Simulation summary

crystal  space group  case  functional  remark  result  observed
epsilon-TiO  -  Gd substituting for Ti (6-fold site), substitution level 1/18  PBEsol  -  substitution energy 0.71 eV  -
TaTcIrAl  F4̄3m  (110) surface, slab thickness = 8.7 Å  LDA  -  work function 4.91 eV  -
Ge₂Te₃  P3̄1m  nanosheet, N = 4 layers  MS0  -  density of states within about 0.2 eV of the Fermi level 0.375 states/eV per atom  -
Sr₂YCu₃O₆  P4/mmm  -  r2SCAN  -  volume 13.7 Å³ per atom  -
Mn2Fe2Co  R3m  (11-20) surface, 6.1 Å film  PBEsol  doubtful  surface energy 3.12 J/m²  -
BaAuIn₃  I4mm  neutral Au on the In site (5-fold site), 25-atom host supercell, chemical potentials taken from the elemental phases  r2SCAN  -  formation energy -0.09 eV  -
SrMgAg  P4/nmm  (100) surface, slab thickness = 9.1 Å  r2SCAN  -  calculated band gap 0.00 eV  -
ZrTi₂Sn₂S₁₀  C2/m  nanosheet, N = 2 layers  MACE-MPA-0+D3(BJ) (machine-learned potential)  -  cleavage energy 0.47 J/m²  -
Ba₂SrZn₂Ga₂  R3̄m  (112̄0) surface, slab thickness = 11.2 Å  r2SCAN  -  surface energy 0.64 J/m²  -
MgZrPd  P31m  neutral Mg vacancy, 27-atom supercell  r2SCAN  -  mean outward shift of the defect site's first shell of neighbours -0.524 Å; largest shift of a host atom 2.486 Å  -
Ti₃V₃Pt₂  R32  -  HSE06  -  density of states within about 0.4 eV of the Fermi level 0.488 states/eV per atom; shear modulus (Hill average) 112.4 GPa; Young's modulus (Hill average) 286.5 GPa; highest zone-centre vibration of the computed cell 357.6 cm⁻¹; energy of mixing from Ti3Pt and V3Pt in the Pm-3n structure -39.51 meV/atom; Poisson's ratio (Hill average) 0.274  -
YMo₄Cu₃O₁₂  Im3̄  -  r2SCAN  -  formation energy -1.84 eV per atom  -
ScCu₄Ga₃O₈  P2/m  Al substituting for Ga (site 3 of 3), substitution level 1/6  PBEsol  -  substitution energy -2.73 eV  -
cubic CsCdCl3  Pm-3m  neutral Cd vacancy, 40-atom cell  r2SCAN  -  mean outward shift of the defect site's first shell of neighbours 0.167 Å; largest shift of a host atom 0.167 Å  -
Hf₂Ni₂Ga  P4/mbm  (101) surface, slab thickness = 11.8 Å  HSE06  doubtful: it includes the strain energy of another functional's geometry  surface energy 2.11 J/m²  -
AlB2-type TaB₂  P6/mmm  (101̄1) surface, slab thickness = 12.4 Å  HISS  -  calculated band gap 0.00 eV  bulk TaB2 (P6/mmm): band gap 0 eV (metallic, no gap)
HfCu₂In  -  (110) slab, thickness of about 9 Å, with substitution of the outermost Cu by Co  HISS  doubtful: the result may owe much to the strain of another method's geometry  net magnetic moment 0.30 μB per atom  -
ordered In₀.₂Ga₀.₈As₀.₂Sb₀.₈  Cm  neutral Ga vacancy (site 4 of 4), 30-atom host supercell, chemical potentials taken from the elemental phases  vdW-DF-C09  doubtful: it includes the strain energy of another functional's geometry  formation energy 1.82 eV  -
Ca₃PtAl₃Sn₂  P6̄2m  (101̄0) surface, slab thickness = 12.5 Å  r2SCAN  -  density of states within about 0.2 eV of the Fermi level 0.456 states/eV per atom  -
Cs2KCrBr6  Fm-3m  (110) surface, 11.8 Å film  r2SCAN  -  net magnetic moment 0.30 μB per atom  -
Ni₃In₇  Im3̄m  Mg substituting for In (4-fold site), substitution level 1/28  MACE-MPA-0 (machine-learned potential)  -  substitution energy -0.16 eV  -
Cu₂CdGeSSe₃  Cm  -  r2SCAN  -  calculated band gap 0.30 eV  -
TaCo₂Ni  P4/mmm  neutral Ni on the Ta site, 32-atom host supercell, chemical potentials taken from the elemental phases  r2SCAN  -  formation energy 1.71 eV  -
AuCu₅  Cmmm  -  r2SCAN+D3(BJ)+SOC  -  density of states within about 0.2 eV of the Fermi level 0.288 states/eV per atom  -